First-principles data

r2SCAN+rVV10 predicts that the reaction Ru(tmm)(CO)3 → Ru(tmm)(CO)2* + CO* (Ru(tmm)(CO)3 = tricarbonyl(trimethylenemethane)ruthenium) at a full inhibitor layer of iodoethane (bound by EtI → C2H5* + I*; 1.7 per nm²) on clean TiN(100) (1.78 nm² cell) (remark: an unconfirmed saddle) has a reacting Ru-C distance at the transition state of 2.42 Å and a reacting C-Ti distance at the transition state of 2.25 Å.
r2SCAN+rVV10 gives the reaction Ru(chd)(CO)3 → Ru(CO)3* + chd* (Ru(chd)(CO)3 = tricarbonyl(1,3-cyclohexadiene)ruthenium) at a full inhibitor layer of 3-hexyne (bound by hexyne → C6H9* + ½ H2; 2.7 per nm²), less one molecule per cell, on clean (111) facet of Cu (1.48 nm² cell) (remark: the inhibitors move aside, over an unknown barrier) a reacting Ru-C distance at the transition state (shortest of 4) of 3.12 Å, a reacting Ru-C distance at the transition state (longest of 4) of 4.07 Å, a reacting Ru-Cu distance at the transition state of 2.60 Å and a reacting C-Cu distance at the transition state of 4.70 Å.